Simulation summary

## aminated monoclinic HfO$_{2}$(001) with 3.8 × 10¹⁴ cm⁻² bridging NH$_{2}$ and 3.8 × 10¹⁴ cm⁻² bridging OH, reaction O-H* + MoOCl4 → O-MoOCl3* + HCl, 1.06 nm² of surface per supercell
r2SCAN+rVV10 results
remark: this method missed its lab check on barriers; a higher saddle may lie on the way; an unconfirmed saddle; the slab has a lower form
activation barrier (from the adsorbed state): 0.30 eV
transition-state energy (relative to the separated reactants): -1.03 eV

## model native oxide of Mo: a-MoO$_{3}$, 4.1 OH nm⁻², tetrakis(dimethylamido)hafnium adsorbed on a full inhibitor layer of 3-hexyne (bound by hexyne + H* → C6H11*; 2.7 per nm²), 1.46 nm² of surface per supercell
optB88-vdW//r2SCAN+rVV10 results
remark: not checked against measurements; one patch of a glass that a learned potential made
molecular adsorption energy (negative if bound): -0.89 eV